Formula & Space group & System & Method & Mean atomic volume [Å³ per atom] \\
\hline
monoclinic Zr$_{2}$CoNiSi$_{4}$ & Pm & +0.75% (001) biaxial strain & PBEsol & 14.7 \\